{"compound": "tetragonal (P42/nmc) ZrO2 with Sr on 6.25% of the cation sites and Ta on 12.5% of the cation sites", "system": "stress-free, one quasi-random Zr26Ta4Sr2O64 cell", "method": "r²SCAN+rVV10", "remark": "the tetragonal cell is distorted, and is tetragonal only on average; the atoms moved further after the cell was relaxed, which leaves some stress", "average Born effective charge of Ta [e]": 6.30, "average Born effective charge of Zr [e]": 5.41, "average Born effective charge of Sr [e]": 2.59, "average Born effective charge of O [e]": -2.67}